- Ge2Si7C (R3m): HSE06 theoretical band gap 0.00 eV
- Al5Ga3Sb4As4 (Cm, no. 8): PET-MAD-S 1.6 (machine-learned potential) (remark: without LO-TO splitting) highest zone-center phonon 401 cm⁻¹
- GeHBr3 (P63): MACE-MPA-0+D3(BJ) (machine-learned potential) volume 30.6 Å³ per atom
- MgCd3O4 (Pmmm, no. 47), +1.5% biaxial strain in the (001) plane: HSE06 longest distance from Cd to its first shell of neighbours 2.423 Å, strain normal to the (001) plane -1.272 %